Computed values

1. Cu3NbO4 (space group I23, cubic): r2SCAN+U net spin moment 0.00 μB per atom
2. Sr3Be5ZnAs6 (space group P31m): r2SCANh calculated lowest direct bandgap 2.01 eV, calculated Eg (with SOC) 1.20 eV, ρ_calc 4.64 g/cc, energy relative to competing phases 24 meV atom⁻¹
3. Be2GeSiN4 (space group Pmn21): r2SCAN meta-GGA calculated lowest direct bandgap 4.91 eV
4. Ba2Ga (space group Pnma), (001) surface: r2SCAN+rVV10 E_vac − EF 2.24 eV
5. CsRaBiTeO6 (space group R-3m): DFT (PBEsol) ρ_calc 8.26 g/cc
6. MgTi3CN3 (space group Pm-3m, cubic), dilute solid solution of copper: r2SCAN meta-GGA enthalpy of solution of Cu 3.24 eV, enthalpy of solution of Cu at saturation 3.36 eV, Cu impurity relaxation volume Ω_rel 9.5 Å³, ΔH_sol(saturation) − ΔH_sol(elemental reference) 0.12 eV
7. NbPd2Pt (space group Pmn21, orthorhombic): r2SCAN meta-GGA volume per atom 15.4 Å³/atom
8. AlHfSbO6 (space group P42nm, tetragonal): r2SCAN meta-GGA E_form -2.77 eV per atom
9. TiNb15Co16Ge12Si4 (space group I-43m, cubic): revTPSS ρ_calc 7.85 g/cc, electronic DOS g(EF) 0.33 per eV per atom
10. Gd8CuGa7O24 (space group P21/c): r2SCAN meta-GGA compression modulus 194 GPa
11. calcite-type ScBO3: HSE06 hybrid DFT calculated Eg 6.30 eV
12. Y3ScO6 (space group Ia-3): HSE06 hybrid DFT calculated Eg 5.36 eV
13. Zn3B4O9 (space group Cmm2, orthorhombic): a calculation of effective masses (r2SCAN on HSE06's structure, without spin-orbit coupling) DOS effective mass of electrons mde 0.45 m0, m*_DOS,h 7.87 m0, direction-averaged hole mass 6.01 m0, smallest vertical gap to the next band up among states near the conduction band edge 1.62 eV, electron effective mass in the lightest direction 0.43 m0, heaviest principal electron mass 0.48 m0
14. SrCa(O2)2 (space group I41/amd): r2SCAN+rVV10 E_form -2.13 eV per atom
15. Sc4Mg23 (space group F-43m): r2SCAN meta-GGA volume per atom 23.0 Å³/atom
16. Zn16GaGe15N32 (space group P1, triclinic), neutral V_N defect: r2SCAN meta-GGA change in total cell magnetization due to one vacancy 0.00 μB